At the LDA level, B3 zinc oxide (-3% biaxial strain in the (110) plane) shows a strain energy E_s of 12.38 meV atom⁻¹ and a mean in-plane stress (negative in compression) of -5.546 GPa.
At the PBE level, BeCo [Pm-3m] (remark: doubtful) shows a magnetic moment per atom of 0.17 μB per atom.
At the PET-MAD-S 1.6 (machine-learned potential) level, Pb3S2Se [#164] (-0.8% biaxial strain in the (0001) plane) shows a strain energy E_s of 0.751 meV atom⁻¹ and a mean in-plane stress (negative in compression) of -0.543 GPa.
At the PET-OMat-S (machine-learned potential) level, TaNb3As2P2 [#8] (+1.5% biaxial strain in the (010) plane) shows a volume per atom of 17.2 A^3/atom.
At the PBE level, Li2TaVO6 [#148] (on the lattice of Li2TaAsO6) shows a Hill-averaged shear modulus G_H of 97.11 GPa, an E_Hill of 243.8 GPa, a stiffness matrix element C11 of 291.2 GPa, a stiffness matrix element C12 of 62.93 GPa and a stiffness matrix element C13 of 126.8 GPa.
At the HSE06 level, vanadium disulfide [#74] shows a theoretical band gap of 0.00 eV.
At the rev-vdW-DF2 level, Mg2CdSn5Se8 [#6] (remark: doubtful) shows a hole eff. mass (directional harmonic avg.) of 1.193 m₀.
At the r2SCAN level, a free-standing 2D crystal of zirconium ditelluride (remark: doubtful: it includes the strain energy of another functional's geometry) shows a ΔE_f of -1.04 eV atom⁻¹.